Within MACE-MPA-0 (machine-learned potential), Al2InGaSe6 in R3 is found to have a bulk modulus of 63 GPa.

tetragonal Mg$_{2}$CdHg$_{2}$Se$_{5}$ in I-4m2, no. 119 was studied in MACE-MPA-0 (machine-learned potential), where its bulk modulus equals 40 GPa.

L12 ScGa$_{3}$ was studied in optB86b-vdW, where its bulk modulus equals 77 GPa.

hexagonal BiAs in P6$_{3}$/mmc, no. 194 was studied in DFT-PBEsol, where its bulk modulus equals 66 GPa.